indium gallium zinc oxide in P2/m, zinc-on-gallium antisite defect neighboring a zinc-on-gallium antisite defect, with its cations ordered, in its lowest form at each charge by HSEsol (remark: the supercell may bias an open shell's anisotropy; not checked against measurements) → strain derivative of the defect formation energy, dE_f/dε, for biaxial tension in the (001) plane, q = +1, EF at the VBM -85 meV/%, strain coefficient of the formation energy for uniaxial stress along [100], tension positive, charge state q = +1, EF = VBM -20 meV/%